Calculated properties

[rev-vdW-DF2] surface reaction RuO(Me-amd)(ads) → Ru(Me-amd)(ads) + O(ads) on Ru(10-15), Me-amd: N,N'-dimethylacetamidinate: stretched Ru-O bond length in the TS geometry (bond breaking) = 3.12 Å, transition-state imaginary-mode wavenumber with immobile slab atoms, sign dropped = 140 cm-1, q_ads(TS), net Bader charge = -1.25 e, ΔE_ZPE‡ for the forward reaction = -0.03 eV
[rev-vdW-DF2] reaction Ru(OH)* → Ru* + OH* on Al-terminated RuAl(100): stretched Ru-O bond length in the TS geometry (bond breaking) = 2.86 Å, transition-state imaginary-mode wavenumber with immobile slab atoms, sign dropped = 126 cm-1, q_ads(TS), net Bader charge = -2.66 e, ΔE_ZPE‡ for the forward reaction = 0.01 eV